Calculated properties

compound  symmetry  case  method  result
rhombohedral In3O6Sc  R-3  fixed Y3ScO6 cell  r²SCAN  average nearest-neighbor distance 2.169 angstrom; average nearest-neighbor distance at the 6-coordinate In site 2.272 angstrom
Ga2Se3  P61  +1% biaxial strain in the (10-10) plane, other dimensions held  HSE06  average nearest-neighbor distance 2.388 angstrom; shortest Se–X distance (X in the first shell) 2.339 angstrom; maximum distance from Se to its first-shell neighbors 2.489 angstrom
trigonal GePt2S4Se2  P3m1  fixed SnPt2S4Se2 cell  r2SCAN+rVV10  average nearest-neighbor distance 2.459 angstrom; average nearest-neighbor distance at the 6-coordinate Ge site 2.531 angstrom
tetragonal F5Pb2Tl  I4/mmm  fixed CsPb2F5 cell  rev-vdW-DF2  average nearest-neighbor distance 2.441 angstrom; average nearest-neighbor distance at the 12-coordinate Tl site 3.130 angstrom